DFT results

| Formula | System | Functional | Remark | Result |
|---|---|---|---|---|
| gas-phase reaction Ru(PhEt)(chd) → Ru(PhEt) + chd | PhEt: ethylbenzene, chd: 1,3-cyclohexadiene | a collision-limit estimate on PBE0-D3(BJ) | not checked against measurements | log10 of an upper bound on the high-pressure rate constant in s⁻¹ (200 °C) -17.5; log10 of an upper bound on the high-pressure rate constant in s⁻¹ (300 °C) -10.8; log10 of an upper bound on the high-pressure rate constant in s⁻¹ (400 °C) -6.1 |
| gas-phase reaction [Y(OiPr)3]2 → 2 Y(OiPr)3 | - | a collision-limit estimate on ωB97M(2)//PBE0-D3(BJ) | not checked against measurements | log10 of an upper bound on the high-pressure rate constant in s⁻¹ (200 °C) -8.4; log10 of an upper bound on the high-pressure rate constant in s⁻¹ (300 °C) -2.8; log10 of an upper bound on the high-pressure rate constant in s⁻¹ (400 °C) 1.1 |
| the gas-phase reaction BiCl2Br → BiCl2 + Br | - | a collision-limit estimate on CCSD(T)//PBE0-D3(BJ) | not checked against measurements | log10 of an upper bound on the high-pressure rate constant in s⁻¹ (200 °C) -10.7; log10 of an upper bound on the high-pressure rate constant in s⁻¹ (300 °C) -6.0; log10 of an upper bound on the high-pressure rate constant in s⁻¹ (400 °C) -2.7 |
| the gas-phase reaction [Pb(NEt2)2]2 → 2 Pb(NEt2)2 | - | a collision-limit estimate on PBE0-D3(BJ) | not checked against measurements | log10 of an upper bound on the high-pressure rate constant in s⁻¹ (200 °C) 5.9; log10 of an upper bound on the high-pressure rate constant in s⁻¹ (300 °C) 8.5; log10 of an upper bound on the high-pressure rate constant in s⁻¹ (400 °C) 10.3 |
| gas-phase reaction CH3 → CH2 + H | - | a collision-limit estimate on ωB97M(2)//PBE0-D3(BJ) | not checked against measurements | log10 of an upper bound on the high-pressure rate constant in s⁻¹ (200 °C) -34.0; log10 of an upper bound on the high-pressure rate constant in s⁻¹ (300 °C) -25.1; log10 of an upper bound on the high-pressure rate constant in s⁻¹ (400 °C) -18.9 |
| gas-phase reaction LaCp2(tBu) → LaCp2 + tBu | - | a collision-limit estimate on PBE0-D3(BJ) | not checked against measurements | log10 of an upper bound on the high-pressure rate constant in s⁻¹ (200 °C) -3.4; log10 of an upper bound on the high-pressure rate constant in s⁻¹ (300 °C) 0.6; log10 of an upper bound on the high-pressure rate constant in s⁻¹ (400 °C) 3.5 |
| the gas-phase reaction [Zn(CF3)2]2 → 2 Zn(CF3)2 | - | a collision-limit estimate on r2SCAN-D4//PBE0-D3(BJ) | not checked against measurements; the dimer is a loose pair | log10 of an upper bound on the high-pressure rate constant in s⁻¹ (200 °C) 12.2 |
| the gas-phase reaction ZrF(NMe2)3 → Zr(NMe2)3 + F | - | a collision-limit estimate on CCSD(T)//PBE0-D3(BJ) | not checked against measurements | log10 of an upper bound on the high-pressure rate constant in s⁻¹ (200 °C) -55.4; log10 of an upper bound on the high-pressure rate constant in s⁻¹ (300 °C) -42.8; log10 of an upper bound on the high-pressure rate constant in s⁻¹ (400 °C) -33.9 |
| gas-phase reaction Ir(guan)3 → Ir(guan)2 + guan | guan: N,N'-diisopropyl-2-dimethylamidoguanidinato | a collision-limit estimate on ωB97M-V//PBE0-D3(BJ) | not checked against measurements | log10 of an upper bound on the high-pressure rate constant in s⁻¹ (200 °C) -8.8; log10 of an upper bound on the high-pressure rate constant in s⁻¹ (300 °C) -3.2; log10 of an upper bound on the high-pressure rate constant in s⁻¹ (400 °C) 0.8 |
| gas-phase reaction GaCl3(OH2) → GaCl3 + H2O | - | a collision-limit estimate on ωB97M(2)//PBE0-D3(BJ) | not checked against measurements | log10 of an upper bound on the high-pressure rate constant in s⁻¹ (200 °C) 7.9; log10 of an upper bound on the high-pressure rate constant in s⁻¹ (300 °C) 9.3; log10 of an upper bound on the high-pressure rate constant in s⁻¹ (400 °C) 10.3 |
| gas-phase reaction ZnH(OiPr) → Zn(OiPr) + H | - | a collision-limit estimate on PBE0-D3(BJ) | not checked against measurements | log10 of an upper bound on the high-pressure rate constant in s⁻¹ (200 °C) -19.2; log10 of an upper bound on the high-pressure rate constant in s⁻¹ (300 °C) -13.0; log10 of an upper bound on the high-pressure rate constant in s⁻¹ (400 °C) -8.6 |
| gas-phase reaction GeMe3(NEtMe) → GeMe3 + NEtMe | - | a collision-limit estimate on ωB97M(2)//PBE0-D3(BJ) | not checked against measurements | log10 of an upper bound on the high-pressure rate constant in s⁻¹ (200 °C) -15.7; log10 of an upper bound on the high-pressure rate constant in s⁻¹ (300 °C) -9.5; log10 of an upper bound on the high-pressure rate constant in s⁻¹ (400 °C) -5.2 |
| gas-phase reaction TiCl3(OiPr) → TiCl3 + OiPr | - | a collision-limit estimate on PBE0-D3(BJ) | not checked against measurements | log10 of an upper bound on the high-pressure rate constant in s⁻¹ (200 °C) -23.7; log10 of an upper bound on the high-pressure rate constant in s⁻¹ (300 °C) -16.2; log10 of an upper bound on the high-pressure rate constant in s⁻¹ (400 °C) -11.0 |
| the gas-phase reaction AlH3(thf) → AlH3 + THF | thf: tetrahydrofuran | a collision-limit estimate on ωB97M-V//PBE0-D3(BJ) | not checked against measurements | log10 of an upper bound on the high-pressure rate constant in s⁻¹ (200 °C) 5.8; log10 of an upper bound on the high-pressure rate constant in s⁻¹ (300 °C) 7.8; log10 of an upper bound on the high-pressure rate constant in s⁻¹ (400 °C) 9.2 |
| the gas-phase reaction ReBr → Re + Br | - | a collision-limit estimate on PBE0-D3(BJ) | not checked against measurements; a ground state's spin is unsure | log10 of an upper bound on the high-pressure rate constant in s⁻¹ (200 °C) -13.8; log10 of an upper bound on the high-pressure rate constant in s⁻¹ (300 °C) -8.9; log10 of an upper bound on the high-pressure rate constant in s⁻¹ (400 °C) -5.4 |
| the gas-phase reaction Te(hmds)2 → Te(hmds) + hmds | hmds: bis(trimethylsilyl)amido | a collision-limit estimate on r2SCAN-D4//PBE0-D3(BJ) | not checked against measurements | log10 of an upper bound on the high-pressure rate constant in s⁻¹ (200 °C) -0.7; log10 of an upper bound on the high-pressure rate constant in s⁻¹ (300 °C) 3.4; log10 of an upper bound on the high-pressure rate constant in s⁻¹ (400 °C) 6.2 |